Calculated properties

- ordered In$_{0.5}$Al$_{0.5}$S (No. 2): GGA-PBEsol formation energy from the elements -0.81 eV/atom
- SnPbSe$_{2}$ (No. 186): rVV10 (remark: doubtful: it relaxed to a cell whose proportions differ from the given one's by over 8%) volume per atom 34.6 Å³ per atom
- Pd2PtSn (P4/mmm), -4.5% biaxial strain in the (001) plane, other dimensions held: HSE calculated band gap 0.00 eV
- LaPdZnPb2 (I-4m2): HSE volume per atom 24.8 Å³ per atom
- ordered MgZn$_{0.5}$Cd$_{0.5}$PtO$_{4}$ (No. 44), -1% [010] uniaxial strain: vdW-DF-cx calculated minimum vertical band gap 0.931 eV
- SrCaNi2Zn (Imm2): PET-OMat-S (machine-learned potential) volume per atom 20.6 Å³ per atom
- ScTlSnBr$_{6}$ (No. 149): SevenNet-l3i5 (machine-learned potential) volume per atom 38.8 Å³ per atom
- ordered Cd$_{0.5}$Zn$_{0.5}$S$_{0.75}$Te$_{0.25}$ (No. 156): r²SCAN unit-cell parameter a 4.073 Å, unit cell dimension c 13.66 Å, mass density 4.901 g/cm^3, average nearest-neighbor distance ⟨d$_{NN}$⟩ 2.458 Å